DFT results

monoclinic InTeI (C2/m) by HSE06+D3(BJ) => computed largest E$_{g}$ near the Fermi energy 1.854 eV, computed electronic gap between occupied and empty levels 1.854 eV